First-principles data

| formula | space group | system | measured | theory | remark | result |
|---|---|---|---|---|---|---|
| LiPt5Cu3 | P-31m | - | - | r2SCAN | - | magnetic moment 0.00 μ_B/atom |
| Mo₇WY₈O₂₄ | P1, no. 1 | V_Mo⁰, Mo-rich | - | r²SCAN+U | - | E_f 0.30 eV |
| PtBaSb | P6₃/mmc, no. 194 | - | - | r2SCAN | - | density 8.43 g/cc; signed distance to the hull of all other phases (positive above) -65 meV per atom; E_coh per atom 4.51 eV/atom; density of states at the Fermi level 0.60 per eV per atom |
| Ru₃Co₃W₂ | P-6m2, no. 187 | - | - | r2SCAN | - | density 13.52 g/cc; signed distance to the hull of all other phases (positive above) 80 meV per atom; E_coh per atom 6.07 eV/atom; density of states at the Fermi level 0.59 per eV per atom |
| ZnSrKSiC₆ (0001) surface | P-6m2, no. 187 | - | - | r2SCAN | on (0001), next to C and K | dissociative adsorption barrier of gas-phase H₂ (r2SCAN) 0.78 eV; r2SCAN TS energy for H₂ dissociation relative to the gas-phase molecule and clean surface 0.78 eV; r2SCAN final-state (FS) energy of H₂ split into neighbouring adsorbates 0.15 eV |
| Pb2SF2 | I4/mmm | - | - | r²SCAN+rVV10 | - | magnetic moment 0.00 μ_B/atom |
| ilmenite-type ZnTiO3 | R-3 | - | band gap 3.06 eV | HSE06 | - | calculated bandgap energy 4.77 eV |
| Ti₃Sc₄N₅ | P6₃/mmc, no. 194 | dilute solid solution of oxygen | - | r2SCAN | - | solution energy of O on the N site -7.42 eV; enthalpy of solution of O substituting for N at the solubility limit -0.41 eV; change in supercell volume on replacing one nitrogen atom with oxygen -1.6 Å^3 |
| Mn₂GeSi | P2₁, no. 4 | - | - | r2SCAN | - | shear modulus of elasticity 92 GPa; E-modulus 227 GPa |
| Nb₄Ti₄Sc₂NaN₁₁ | P-3m1, no. 164 | - | - | r2SCAN | - | K0 242 GPa |
| GeTa₂O₆ | Cc, no. 9 | N_O | - | the study of a defect (r²SCAN, against HSE06's band edges, with one trapped carrier's self-interaction removed) | - | ΔHf of the defect at EF = E_VBM + Eg/2 in its most favorable growth limit 1.76 eV |
| TiMn₂O₆ | P4₂/mnm, no. 136 | - | - | r²SCAN+U | - | density 4.85 g/cc; signed distance to the hull of all other phases (positive above) 15 meV per atom |